Computed values

harmonic transition-state theory on rev-vdW-DF2 gives the reaction Co(Cp)* → Co* + (Cp)* on Co(0001) (remark: this method missed its lab check on barriers; the saddle has no imaginary mode on a rigid slab) a log₁₀ of the forward rate constant k<sub>f</sub> (s⁻¹) at 200 °C of 7.3, a log₁₀ of the forward rate constant k<sub>f</sub> (s⁻¹) at 300 °C of 8.1, a log₁₀ of the forward rate constant k<sub>f</sub> (s⁻¹) at 400 °C of 8.6 and a log₁₀(k_−1/s⁻¹), reverse step, per site with θ = 1 for each reacting adsorbate, T = 300 °C of 9.0.
DFT-r2SCAN predicts that an O atom (bonded to 1 Ga and 2 Zn; 3.56 Å from the defect) at an O vacancy (charge +2; the missing O was bonded to 1 Ga and 2 Zn; nearest metals Zn at 2.5 Å, Zn at 2.5 Å, Ga at 2.9 Å, Ga at 3.1 Å and Ga at 3.4 Å) in amorphous Ga-Zn oxide (Ga:Zn = 1:2) (remark: not checked against measurements; a learned potential made the glass; includes a lasting rearrangement of the glass; without the cell's charged background, about 0.2 eV higher per unit of positive charge; with the core hole its sign may differ) has an O 1s binding energy shift without final-state effects, relative to the O average in the defect-free film of -0.31 eV and an O 1s binding energy shift in the initial-state approximation, relative to the same atom without the defect of 0.14 eV.
HSE06 on r²SCAN geometries gives an In atom (neighbours O at 2.07, 2.11 and 2.17 Å; nearest metal Zn at 2.95 Å; 1.64 Å from the defect) with the most spin in its sphere at an O vacancy (charge +1; the missing O was bonded to 1 In, 1 Ga and 2 Zn; nearest metals In at 1.6 Å, Zn at 2.3 Å, Zn at 2.5 Å, Ga at 2.7 Å and Zn at 3.5 Å) in amorphous oxide with a metal composition of In:Ga:Zn = 1:1:2 (remark: a learned potential made the glass; this form is never the stable one in HSE06) a s-orbital spin population in the atom's PAW sphere of 0.192 electrons, a n<sub>p</sub>↑ − n<sub>p</sub>↓ within the atomic PAW sphere of 0.114 electrons and a net spin of d character in the atom's projector augmented-wave sphere of -0.003 electrons.
HSE06 on r²SCAN geometries predicts that an O atom (bonded to 3 In and 1 Zn; 2.96 Å from the defect) at an O vacancy holding one H (charge +1; as H on metal; the missing O was bonded to 3 In and 1 Ga; nearest metals Ga at 1.9 Å, In at 2.3 Å, In at 2.4 Å, In at 2.5 Å and In at 3.0 Å) in amorphous InGaZnO4 of low density (5.53 g/cm³) (remark: such values missed their lab check; a learned potential made the glass; the sign means little, as η is near 1) has a ¹⁷O C_Q of 1.90 MHz.